| compound | space group | system | functional | remark | result |
|---|---|---|---|---|---|
| TiO2:La,P (rutile, 1 La_Ti + 1 P_Ti in 8 f.u.) | - | lowest-energy config. found, stress = 0, SG P1, ideal rutile axes, a ≤ b | PBEsol on r2SCAN+rVV10 geometries | not checked against measurements; the rutile cell is partly reconstructed | mean Born effective charge of La along a 4.13 e; mean Born effective charge of La along b 4.52 e; mean Born effective charge of La along c 4.61 e; mean Born effective charge of Ti along a 4.62 e; mean Born effective charge of Ti along b 5.24 e; mean Born effective charge of Ti along c 5.94 e |
| reaction Ru(dmbd)(CO)3* → Ru(CO)3* + dmbd* on Ru(0001) | - | dmbd: 2,3-dimethylbutadiene | r2SCAN+rVV10//rev-vdW-DF2 | the same calculation in rev-vdW-DF2 missed its lab check; a ligand is bound by another atom than usual; the path may rise further; only an estimate, as no saddle converged | activation barrier from the adsorbed reactant 1.33 eV |
| the gas-phase reaction Pt(MeCp)Me3 + SiH4 → Pt(MeCp)HMe2 + SiH3Me | - | - | transition-state theory on r2SCAN-D4//PBE0-D3(BJ) | not checked against measurements; oxidative addition wasn't searched | log10 of the rate per molecule in s⁻¹ under 100 Pa of the co-reactant (200 °C) -13.9; log10 of the rate per molecule in s⁻¹ under 100 Pa of the co-reactant (300 °C) -11.1; log10 of the rate per molecule in s⁻¹ under 100 Pa of the co-reactant (400 °C) -9.2 |
| unmodified tungsten (110) | - | ordered monolayer of the phosphonic acid C12H27O3P (R-PO(OH)2 → RPO3H* + ½ H2, R = dodecyl), 4.04 molecules per square nanometre, with 2 in the computational cell | BEEF-vdW on rev-vdW-DF2 geometries | not checked against measurements | reaction energy per molecule (from the uncoated surface and the gas, negative if favourable) -2.99 eV; work function of the uncoated surface 5.07 eV |
| wurtzite gallium nitride | - | Ti interstitial (Ti(i)), total magnetic moment 1 μB for q = +3 and 2 μB for q = +2 | HSE06 + one-dimensional multiphonon theory | one vibration describes it poorly; from an extrapolated curve; depends on where the coupling is taken; such values missed their lab check badly, and real capture can be far faster | direct multiphonon capture cross-section at 300 K (electron capture at charge +3) 7.7e-14 cm²; direct multiphonon capture cross-section at 150 K (electron capture at charge +3) 1.2e-13 cm²; direct multiphonon capture cross-section at 450 K (electron capture at charge +3) 5.9e-14 cm²; direct multiphonon capture coefficient at 300 K (electron capture at charge +3) 2e-06 cm³/s; activation energy of the capture cross-section near 300 K (electron capture at charge +3) -0.02 eV |
| Si0.5Ge0.5(100)-(2×1), with one H on each dimer atom | - | etch step (*Ge)Ge(OH)3 + H2O(g) → *GeH + Ge(OH)4(g) (H2O breaking the last Ge-Ge back bond; once the site has reacted with 2 H2O), 1.22 nm² cell | rev-vdW-DF2//r2SCAN+rVV10 | r2SCAN+rVV10 missed its lab check on barriers; one random arrangement of the alloy | activation barrier (from the adsorbed state) 1.60 eV; transition-state energy (relative to the separated reactants) 1.16 eV; reverse barrier (from the adsorbed products) 1.28 eV |
| c-silicon | - | C–F complex (C(Si)–F(i)), charge +1, C1 but nearly Cs symmetry, atom: the defect's C, with 4 Si as neighbours | r2SCAN | - | on-site force constant (stiffest axis, with all other atoms held) 17.0 eV/Å²; on-site force constant (middle axis, with all other atoms held) 14.1 eV/Å²; on-site force constant (softest axis, with all other atoms held) 12.2 eV/Å² |
| vitreous TiO2 | - | reaction Ti-O + H2O → Ti-OH + H-O of one molecule with one Ti-O bond, a single 1.82 Å bond, picked for its low product energy, between the attacked Ti (bound to 5 O) and the leaving O (bound to 2 Ti, bond angle 146°) | PBE0-D3(BJ) on r2SCAN+rVV10 geometries | the same calculation in r2SCAN+rVV10 missed its lab check on reaction energies; a learned potential made the glass; other bonds change too; the search is unsure in glasses with a metal; the attacked bond doesn't fully break | reaction energy (from the free gas and the empty glass, negative if favourable) -0.76 eV |
| amorphous-phase Ga2O3 | - | Ga atom (neighbours O at 1.80, 1.84 and 1.90 Å; nearest metal Ga at 2.61 Å; 3.78 Å from the defect) at an O vacancy holding one H (charge 0; as H on metal; the missing O was bonded to 3 Ga; nearest metals Ga at 1.7 Å, Ga at 1.8 Å, Ga at 2.4 Å, Ga at 3.0 Å and Ga at 3.2 Å) | HSE06 on r2SCAN geometries | not checked against measurements; a learned potential made the glass; this method's Ga and In couplings were 30 to 70% too small in two measured radicals; the isotropic part lacks core polarization; this form is never the stable one in HSE06 | isotropic ⁶⁹Ga hyperfine coupling 1184 MHz; principal ⁶⁹Ga hyperfine value (smallest in size) 1118 MHz; principal ⁶⁹Ga hyperfine value (middle in size) 1124 MHz; principal ⁶⁹Ga hyperfine value (largest in size) 1309 MHz |
| the reaction CF3C(O)2CHC(O)O* → CF3C(O)O* + CHC(O)O* on Cu(111) | - | - | optB88-vdW//rev-vdW-DF2 | the same calculation in rev-vdW-DF2 missed its lab check | activation barrier from the adsorbed reactant 0.69 eV |
| HNEt2 adsorbed on hydroxylated monoclinic HfO2(-111), with 2.3 terminal OH and 2.3 bridging OH per nm² | - | not dissociated, surface concentration 0.76E14 cm-2 | r2SCAN+rVV10 | - | shortest bond from adsorbate N to surface Hf 2.44 Å; shortest hydrogen bond (N-H···O, from the adsorbate's H to the acceptor) 1.91 Å; largest change in C-N bond length on adsorption 0.037 Å; largest change in C-H bond length on adsorption -0.018 Å; largest change in N-H bond length on adsorption 0.015 Å |
| In-Zn-O in the amorphous phase (In:Zn at. ratio 1:5) | - | Zn atom (bonded to 5 O; 3.89 Å from the defect) at an O vacancy holding one H (charge +1; as H on metal; the missing O was bonded to 1 In and 3 Zn; nearest metals Zn at 1.9 Å, Zn at 2.0 Å, In at 2.4 Å, Zn at 2.8 Å and Zn at 3.1 Å) | HSE06 on r2SCAN geometries | such values missed their lab check; a learned potential made the glass | quadrupole coupling C_Q of ⁶⁷Zn 21.3 MHz |
| AlP (aluminum phosphide) | F-43m, No. 216 | interstitial Cu atom at an intrinsic stacking fault (ISF) on (111), charge state +1 | r2SCAN (VASP) | not checked against measurements; uncertain by about 0.005 eV from the potential step across the fault | segregation energy (on the lowest site in the fault, negative if bound, from the side of the polar fault on which the guest's energy is lower) 0.218 eV; segregation energy (on the lowest site near the fault, negative if bound, from the side of the polar fault on which the guest's energy is lower) -0.002 eV |
| bulk ZrF4 | C2/c | etch reaction ZrF4(s) + 2 iPrOH(g) → ZrF2(OiPr)2(g) + 2 HF(g) | r2SCAN+rVV10 | - | overall reaction energy per atom removed 3.37 eV |
| unpassivated Rh(111) surface | - | reaction WCl5 → WCl4* + Cl* (dissociative adsorption), 0.99 nm² surface cell | RPBE//r2SCAN+rVV10 | not checked against measurements; its electronic state is in doubt; r2SCAN+rVV10's magnetism here may be an artefact | adsorption energy before reaction (negative if bound) -1.63 eV; reaction energy (from the separated reactants to the product) -1.89 eV; reaction energy (from the separated reactants to the product, at the best site found) -2.07 eV |
| HfSb2 (hafnium diantimonide) | P4/nmm, No. 129 | r²SCAN geometry | HSE06 + Boltzmann transport with a constant relaxation time | the same calculation in r2SCAN missed its lab check on Hall coefficients for a constant mean free path; may not be converged; so anisotropic that a polycrystal's value can lie far from the mean | ordinary weak-field Hall coefficient at 295 K (negative if electron-like) (field along a) -3.28 ×10⁻¹⁰ m³/C; ordinary weak-field Hall coefficient at 295 K (negative if electron-like) (field along c) 0.748 ×10⁻¹⁰ m³/C; ordinary weak-field Hall coefficient at 295 K (negative if electron-like) (averaged over directions) -1.94 ×10⁻¹⁰ m³/C |
| 4H-silicon carbide | P63mc, No. 186 | N–vacancy complex (N(C)–V(Si)), 4H polytype, charge -2, spin 1/2, on the hexagonal site of C and the quasi-cubic site of Si, about C1 symmetry, nucleus: Si with 4 C at 1.84 to 1.90 Å, 1.84 Å from the atom with the most spin | HSE06 | the isotropic part lacks core polarization | principal ²⁹Si hyperfine value (smallest in size) 28.9 MHz; principal ²⁹Si hyperfine value (middle in size) 31.2 MHz; principal ²⁹Si hyperfine value (largest in size) 33.7 MHz |
| polar orthorhombic (Pca21) HfO2 with La on 3.12% of the cation sites and Nb on 3.12% of the cation sites | - | stress-free, one quasi-random Hf30LaNbO64 cell, single domain, axis 1 the long one and 3 along the polarization as counted from fluorite | HSE06 | not checked against measurements | elastic constant C44 96 GPa; elastic constant C55 85 GPa; elastic constant C66 128 GPa |
| α-cristobalite SiO2(101) with 4.9 F atoms per nm² | - | ligand transfer F* + Hhfac → hfac* + HF, which hands hfac to a top Si atom (originally bonded to 3 O and 1 F), 1.63 nm² surface cell | HSE06-D3(BJ)//r2SCAN+rVV10 | not checked against measurements | adsorption energy before reaction (negative if bound) -0.43 eV; reaction energy (from the separated reactants to the separated products) 0.80 eV; reaction energy (from the separated reactants to the adsorbed products, before desorption) 0.80 eV; desorption energy of the gaseous product 0.00 eV; reaction energy (from the separated reactants to the separated products, in the surface's lowest form found) 0.62 eV |
| CuAl2 (copper dialuminide) | I4/mcm, No. 140 | vacancy-mediated Ge diffusion, replacing aluminum, with an aluminum-site vacancy as its partner | PBEsol on r2SCAN geometries | the same calculation in r2SCAN missed its lab check | activation energy of diffusion at a fixed vacancy concentration 0.64 eV |
| polar orthorhombic zirconium dioxide | - | substitutional La on the Zr site (La(Zr)) | r2SCAN with HSE06 band edges + a polaron self-interaction correction | a charge may not be stable; this method missed its lab check on levels | zero phonon line (electron capture at charge 0) 4.62 eV; relaxation energy (electron capture at charge 0) 1.24 eV; mean phonon energy (electron capture at charge 0) 69 meV; lower bound on the Huang Rhys factor (electron capture at charge 0) 17.9; classical barrier to nonradiative capture (electron capture at charge 0) 2.31 eV; emission width at 300 K (electron capture at charge 0) 0.74 eV |
| neutral Na atom interacting with a neutral Ba atom in vacuum | - | lowest state identified, spin-unrestricted SCF | scalar-relativistic Hartree-Fock | unlike r2SCAN's | net number of unpaired spins (0.4 Å apart) 3; net number of unpaired spins (0.8 Å apart) 3; net number of unpaired spins (1 Å apart) 3 |
| H interstitial in amorphous In-Ga-Zn-O (In:Ga:Zn = 4:2:3) | - | defect charge +1, hydroxyl bridging Zn and In via its O, with bonds of 1.94 and 2.11 Å respectively, H to next O 1.51 Å | r2SCAN | a learned potential made the glass; this method's wavenumbers just missed their lab check | harmonic O-H stretch wavenumber 2680 cm-1; O-H bond length 1.017 Å; Bader charge of H 0.62 e |
| InGaZnO4 quenched into the amorphous state at 270 K ps⁻¹ | - | O atom (bonded to 2 In and 2 Zn; 2.67 Å from the defect) at an O vacancy holding one H (charge +1; as H on metal; the missing O was bonded to 2 In and 1 Zn; nearest metals Zn at 1.9 Å, In at 2.1 Å, In at 2.3 Å, Ga at 3.2 Å and Ga at 3.3 Å) | HSE06 on r2SCAN geometries | such values missed their lab check; a learned potential made the glass | quadrupole coupling C_Q of ¹⁷O 3.31 MHz |
| a-In–Ga–Zn–O with cation ratio In:Ga:Zn = 1:4:1 | - | O atom (bonded to 2 In and 1 Ga; 2.94 Å from the defect) at interstitial H (charge -1; as H on metal; nearest metals In at 1.9 Å, In at 2.0 Å, Zn at 2.8 Å, In at 2.9 Å and Ga at 3.2 Å) | HSE06 on r2SCAN geometries | such values missed their lab check; a learned potential made the glass; usually not the lowest form at this charge | quadrupole coupling C_Q of ¹⁷O 5.20 MHz |
| O2 molecule at an interstitial site in amorphous InGaZnO with an In:Ga:Zn ratio of 1:3:6 | - | site: beside a void, form at q = 0: triplet O2, metal bonds: none on either O | HSE06 | a learned potential made the glass; not checked against measurements, and a related check on crystals missed; one site in one model | transition level below conduction band (0/-2) 0.49 eV; transition level below conduction band (0/-1) 0.42 eV; transition level below conduction band (-1/-2) 0.57 eV |
| the gas-phase dissociative electron attachment e⁻ + SiEtF2 → SiEtF⁻ + F | - | - | r2SCAN-D4//ωB97X-D3(BJ) | not checked against measurements | thermochemical threshold energy at 0 K 4.82 eV |
| amorphous Al2O3 surface bearing 7.2 OH groups per nm² | - | reaction C4H12NSi* + H2O → C4H13NOSi + H* at a full inhibitor layer of bis(dimethylamino)dimethylsilane (bound by SiMe2(NMe2)2 + H* → SiC4H12N* + C2H7N; 1.8 per nm²), 1.11 nm² supercell | r2SCAN+rVV10 | one patch of a glass that a learned potential made; the slab has a lower form | length of the new H-O bond in the product (shorter of two) 0.96 Å; length of the new H-O bond in the product (longer of two) 0.97 Å |
| bare Mo(110) | - | Mo atom (bonded to 5 Cl, and to 2 Mo of the surface) of intact adsorbed MoCl5, coverage 0.89 per nm² | r2SCAN+rVV10 | may be in another magnetic state; at best metastable, as a reacted form is lower | shortest bond length Mo-Cl 2.39 Å; longest bond length Mo-Cl 2.59 Å; shortest bond length Mo-Mo (to the surface) 2.58 Å; longest bond length Mo-Mo (to the surface) 2.59 Å; height above the adsorbate-free surface's top heavy atom 2.2 Å |
| gaseous Sn(OMe)3 | - | name: trimethoxotin | binary-encounter-Bethe (BEB) theory on Hartree-Fock orbitals with an ωB97M-V threshold | not checked against measurements | peak total electron-impact ionization cross section 16.1 Å²; electron energy at the peak of the ionization cross section 82 eV |
| bare Ru(0001) vs. methylated amorphous SiO2 standing in for SiOCH, σ(Si-CH3) = 2.8 nm⁻², σ(OH) = 1.4 nm⁻² | - | initial uptake of tricarbonyl(trimethylenemethane)ruthenium after the inhibitor trimethylamine (100 Pa; a layer with a one-molecule gap in each cell wherever it stays), 10 Pa precursor partial pressure | transition-state theory on r2SCAN+rVV10 (no better than guessing on published processes) | this method missed its lab check on sticking probabilities; first steps on ideal surfaces, not a film's selectivity; one patch of a glass that a learned potential made; the limits are for a further step that takes 1 s or no time; the slab may have a lower form; this approach missed its lab check on selectivity; uptake on Ru(0001) is rough; uptake on SiOCH may be too low | lower limit of log10 of the uptake rate on Ru(0001) over that on SiOCH (250 °C) 8.7; lower limit of log10 of the uptake rate on Ru(0001) over that on SiOCH (350 °C) 7.3; upper limit of log10 of the uptake rate on Ru(0001) over that on SiOCH (250 °C) 10.1; upper limit of log10 of the uptake rate on Ru(0001) over that on SiOCH (350 °C) 10.6 |
| a-In–Ga–Zn–O with cation ratio In:Ga:Zn = 4:1:1 | - | Ga atom (bonded to 4 O at 1.81 to 1.89 Å), melt-quench model no. 2, without defects | r2SCAN | such values missed their lab check; a learned potential made the glass | quadrupole coupling C_Q of ⁷¹Ga -12.9 MHz; field-gradient asymmetry η 0.33 |